crystal & space group & functional & conduction-band effective mass [mₑ] \\
\hline
Eu$_{2}$SrI$_{6}$ & P$\bar{3}$1m & r2SCAN+rVV10 & 0.64 \\
SrAuSe$_{2}$O$_{6}$ & C2/c & r2SCAN meta-GGA & 9.10 \\
PtCoLiS$_{4}$ & Imma & r2SCAN meta-GGA & 0.47 \\
NaIn2TiI6 & P1 & r2SCAN+U+rVV10 & 4.70 \\
Na2MnZr2S6 & C2/m & r2SCAN meta-GGA & 1.00 \\
WCrN$_{2}$ & Amm2 & HSE06 hybrid DFT & 0.08 \\
K$_{4}$SI$_{2}$ & I4/mmm & r2SCAN+rVV10 & 0.41 \\
MgB$_{12}$ & Fm$\bar{3}$m & r2SCAN meta-GGA & 0.25 \\
SrCuScS3 & C2/m & r2SCAN meta-GGA & 0.54 \\
C$_{15}$H$_{14}$BrNO$_{3}$ & P$\bar{1}$ & r2SCAN+rVV10 & 7.70 \\
PbAgAsO$_{4}$ & P$\bar{1}$ & r2SCAN meta-GGA & 0.79 \\
La$_{2}$GeAt$_{2}$ & P$\bar{3}$m1 & r2SCAN+rVV10 & 0.42 \\
BaP2 & C2/m & r2SCAN+rVV10 & 0.62 \\
WTbB$_{4}$ & Pbam & r2SCAN meta-GGA & 0.50 \\
Cu$_{3}$NiO$_{6}$H$_{6}$Br$_{2}$ & R$\bar{3}$m & r2SCAN+U & 15.00 \\
Rb$_{3}$YAs$_{2}$O$_{8}$ & P$\bar{3}$m1 & r2SCAN meta-GGA & 0.46 \\
sulvanite-type NbCu$_{3}$S$_{4}$ & - & r2SCAN meta-GGA & 1.30 \\
Bi$_{5}$Co$_{5}$Nb$_{4}$ & I$\bar{4}$ & r2SCAN meta-GGA & 1.90 \\
Mn2OF3 & Pnma & r2SCAN+U & 5.20 \\
CaN$_{2}$H$_{4}$ & P2$_{1}$/c & r2SCAN meta-GGA & 0.48 \\
BeSiP$_{2}$ & I$\bar{4}$2d & r2SCAN meta-GGA & 0.36 \\
C$_{6}$H$_{6}$AsBrO$_{3}$ & P2$_{1}$/c & r2SCAN+rVV10 & 9.40 \\
InCaP & P3m1 & r2SCAN+rVV10 & 0.40 \\
Rb$_{3}$B$_{6}$O$_{10}$Cl & R3m & r2SCAN meta-GGA & 0.51 \\